Computed values

Compound; Space group; System; Theory; Result
orthorhombic ordered Sn₀.₅Ge₀.₅Se; Pmn2₁; -2.25% biaxial strain in the (010) plane; LDA; "E_strained − E_unstrained 7.520 meV/atom; half-trace of the in-plane stress tensor (compression negative) -2.149 GPa"
rhombohedral magnesium germanium nitride; R3̄m; +0.8% uniaxial strain along [0001]; PBE; average volume per atom 9.8 Å3/atom